Crystal & Space group & Theory & Remark & Calculated E$_{gap}$ [eV] \\
\hline
tetragonal Pd$_{12}$ZnSb$_3$ & No. 123 & r2SCAN & - & 0.00 \\
K2MgS2 & Ibam & r²SCAN+rVV10 & - & 3.46 \\
CsRhF4 & P-1 & HSE06 & - & 4.13 \\
HoAl & Pbcm & r2SCAN & 4f levels left out & 0.00 \\
monoclinic Cs$_2$MnP$_4$O$_{12}$ & No. 14 & HSE06 & - & 5.71 \\
Cr4SnTe8 & R-3m & HSE06 & - & 0.00 \\
monoclinic TbYO$_2$Te & No. 11 & HSE06 & 4f levels left out & 2.66 \\
KMgPO4 & P21/c & HSE06 & - & 6.50 \\
monoclinic CsAgDyCl$_5$ & No. 15 & HSE06 & 4f levels left out & 4.80 \\
monoclinic K$_2$VH$_2$F$_8$ & No. 14 & r²SCAN+U & - & 1.54 \\
monoclinic PrBr$_2$Cl & No. 11 & r²SCAN+rVV10 & 4f levels left out & 4.01 \\
Ca2NiMnCm2O8 & Cm & HSE06 & - & 2.84 \\